At the RPBE level, an O vacancy near the interface of SiO2 on the polar faces of GaN (6.1 Å into the amorphous SiO2 from interface 1, the Ga face, (0001), of GaN against SiO2, total charge 0, reaction: Si-Si + a free H atom → Si• + H-Si, or a bridge of H) (remark: one path at one site in one model; the start was held apart, and is no minimum; not checked against measurements) shows an initial-state energy relative to the neutral site and a free H atom of 0.19 eV.